First-principles data

| formula | space group | functional | result |
|---|---|---|---|
| HgCd<sub>5</sub>Se<sub>3</sub>Te<sub>3</sub> | No. 156 | Stillinger-Weber (force field) | lowest zone-center optical phonon frequency (negative if imaginary) 26.27 cm-1 |
| Pd<sub>5</sub>FeCo<sub>2</sub> | No. 139 | BEEF-vdW | net spin moment 1.1 μB/atom |